DFT results

Q: What does DFT-r2SCAN give for In2SnS (I-42d) (-1.5% biaxial strain in the (001) plane) (remark: without LO-TO splitting)?
A: The highest-frequency Γ mode without LO–TO splitting is 229 cm-1.

Q: What does DFT-PBEsol give for IrRh2 (Immm)?
A: The electron-phonon resistivity at 300 K is 6 μΩ cm.

Task: estimate the DFT-r2SCAN result for rubidium cadmium chloride (P6_3/mmc).
Answer: average electron effective mass 0.43 m_0

Task: estimate the DFT-PBEsol result for YGe3 (Pm-3m).
Answer: bulk modulus B_0 81 GPa